Computed values

Calculations on an H atom (neighbours Zn at 1.60 Å (which has 3 O), Zn at 1.73 Å (3 O); nearest O at 2.74 and 2.92 Å) at an O vacancy holding one H (charge -1; as H on metal; the missing O was bonded to 1 In and 2 Zn; nearest metals Zn at 1.7 Å, Zn at 1.9 Å, In at 2.3 Å, Ga at 3.3 Å and Ga at 3.7 Å) in amorphous In-Ga-Zn oxide (In:Ga:Zn = 1:2:1) with r2SCAN meta-GGA (remark: such values missed their lab check, which had only other elements; a learned potential made the glass; metals trap two of the electrons, and in HSE06 such forms are almost never as stable as charge +1) yield a ²H C_Q of 0.064 MHz and an EFG asymmetry parameter η of 0.53.
With HSE06 on r²SCAN geometries, we obtain for an H atom (neighbours Zn at 1.65 Å (which has 3 O), In at 1.97 Å (5 O); nearest O at 2.69 and 2.82 Å) at an O vacancy holding one H (charge +1; as H on metal; the missing O was bonded to 3 In and 1 Zn; nearest metals Zn at 1.8 Å, In at 2.2 Å, In at 2.3 Å, In at 2.8 Å and In at 2.9 Å) in amorphous indium zinc oxide with an atomic In:Zn ratio of 1:1 (remark: such values missed their lab check, which had only other elements; a learned potential made the glass) a ²H C_Q of 0.045 MHz and an EFG asymmetry parameter η of 0.85.
With HSE06 on r²SCAN geometries, we obtain for an H atom (neighbours Zn at 1.57 Å (which has 4 O), In at 1.98 Å (5 O); nearest O at 2.42 and 2.63 Å) at interstitial H (charge -1; as H on metal; nearest metals Zn at 1.6 Å, In at 2.0 Å, In at 2.7 Å, Ga at 3.1 Å and In at 3.4 Å) in amorphous indium gallium zinc oxide with an atomic ratio of In:Ga:Zn = 3:1:1 (remark: such values missed their lab check, which had only other elements; a learned potential made the glass; usually not the lowest form at this charge) a ²H C_Q of 0.070 MHz and an EFG asymmetry parameter η of 0.44.
With LAK on r²SCAN geometries, we obtain for an H atom (neighbours Ga at 1.60 Å (which has 3 O), In at 2.17 Å (4 O); nearest O at 2.74 and 2.76 Å) at an O vacancy holding two H (charge +2; as one H on metal and a hydroxyl; the missing O was bonded to 1 In, 1 Ga and 1 Zn; nearest metals Ga at 1.7 Å, In at 2.3 Å, Zn at 2.4 Å, In at 3.3 Å and Zn at 3.4 Å) in amorphous In-Ga-Zn oxide (In:Ga:Zn = 2:1:2) (remark: such values missed their lab check, which had only other elements; a learned potential made the glass) a ²H C_Q of 0.078 MHz and an EFG asymmetry parameter η of 0.12.
With LAK on r²SCAN geometries, we obtain for an H atom (of a hydroxyl; nearest O at 0.971 and 2.17 Å; its O has Zn at 2.05 Å (which has 4 O), Zn at 2.12 Å (4 O), In at 2.25 Å (6 O)) at interstitial H (charge +1; as a hydroxyl; nearest metals Zn at 2.4 Å, Zn at 2.5 Å, In at 2.7 Å, In at 2.7 Å and Zn at 3.0 Å) in amorphous indium zinc oxide with an atomic In:Zn ratio of 1:2 (remark: such values missed their lab check, which had only other elements; a learned potential made the glass) a ²H C_Q of 0.286 MHz and an EFG asymmetry parameter η of 0.04.
With r2SCAN meta-GGA, we obtain for an H atom (neighbours In at 1.99 Å (which has 4 O), In at 2.11 Å (5 O), In at 2.31 Å (5 O); nearest O at 2.57 and 2.57 Å) at an O vacancy holding one H (charge +1; as H on metal; the missing O was bonded to 4 In; nearest metals In at 2.1 Å, In at 2.1 Å, In at 2.4 Å, In at 2.5 Å and Ga at 3.4 Å) in amorphous indium gallium oxide with an atomic In:Ga ratio of 2:1 (remark: such values missed their lab check, which had only other elements; a learned potential made the glass) a ²H C_Q of 0.039 MHz and an EFG asymmetry parameter η of 0.37.
With r2SCAN meta-GGA, we obtain for an H atom (neighbours Ga at 1.54 Å (which has 4 O), Ga at 2.07 Å (3 O); nearest O at 2.55 and 2.64 Å) at an O vacancy holding one H (charge -1; as H on metal; the missing O was bonded to 3 Ga; nearest metals Ga at 1.6 Å, Ga at 1.7 Å, Ga at 2.2 Å, Ga at 3.2 Å and Ga at 3.3 Å) in amorphous gallium zinc oxide with an atomic Ga:Zn ratio of 5:1 (remark: such values missed their lab check, which had only other elements; a learned potential made the glass; metals trap two of the electrons) a ²H C_Q of 0.089 MHz and an EFG asymmetry parameter η of 0.11.
With LAK on r²SCAN geometries, we obtain for an H atom (of a hydroxyl; nearest O at 0.991 and 1.56 Å; its O has Ga at 1.92 Å (which has 4 O), Ga at 2.13 Å (5 O), In at 2.42 Å (6 O)) at interstitial H (charge -1; as a hydroxyl; nearest metals Ga at 2.4 Å, Ga at 2.5 Å, Ga at 2.6 Å, Ga at 2.6 Å and In at 2.8 Å) in amorphous indium gallium oxide with an atomic In:Ga ratio of 1:2 (remark: such values missed their lab check, which had only other elements; a learned potential made the glass; metals trap two of the electrons, and in HSE06 such forms are almost never as stable as charge +1; includes a lasting rearrangement of the glass) a ²H C_Q of 0.200 MHz and an EFG asymmetry parameter η of 0.09.